Calculations on Cd3Hg3Se2Te4 in P3m1 with DFT (PBEsol) yield a bulk modulus B_0 of 44 GPa.

Calculations on Cd2Te3Zn in I-4m2, #119 with SevenNet-l3i5 (machine-learned potential) yield a bulk modulus B_0 of 38 GPa.

Calculations on MnNi2 in I4/mmm, #139 with SevenNet-l3i5 (machine-learned potential) (remark: not the ground state) yield a bulk modulus B_0 of 221 GPa.

Calculations on Ta2Nb4AsP5 in Imm2 with PET-OMAD-S (machine-learned potential) yield a bulk modulus B_0 of 181 GPa.

Calculations on Ag in Fm-3m with WC yield a bulk modulus B_0 of 131 GPa. Experimentally, it has a bulk modulus of 103.6 GPa (fcc, 298 K).

With DFT (PBEsol), we obtain for rock-salt silver chloride a bulk modulus B_0 of 57 GPa. When it is measured, the bulk modulus is 44 GPa.

With DFT (PBEsol), we obtain for Hg3STe2 in P3m1, #156 a bulk modulus B_0 of 44 GPa.

Calculations on CdNa4Tl3 in P-4m2, #115 with PET-OMAD-S (machine-learned potential) yield a bulk modulus B_0 of 23 GPa.

Calculations on ordered Mg0.25Hg0.75S0.5Se0.5 in Cm, #8 with PET-OMAD-S (machine-learned potential) yield a bulk modulus B_0 of 52 GPa.

With PET-MAD-S 1.6+D3(BJ) (machine-learned potential), we obtain for ordered CaCl1.5Br0.5 in P3m1, #156 a bulk modulus B_0 of 18 GPa.

With PBE+D3(BJ), we obtain for ordered InTe0.25Se0.25S0.5 in P3m1, #156 a bulk modulus B_0 of 29 GPa.

Calculations on ordered HgSe0.5Te0.5 in P3m1, #156 with DFT-LDA yield a bulk modulus B_0 of 50 GPa.